Computed values

HISS gives MnCr2Se4 (P-1) (-2% biaxial strain in the (001) plane) (remark: doubtful) a calculated energy gap of 1.71 eV. LDA gives rhombohedral Bi$_3$InS$_6$ (R3m) (under biaxial strain of +3% in the (0001) plane) a volume per atom of 24.1 Å^3/atom.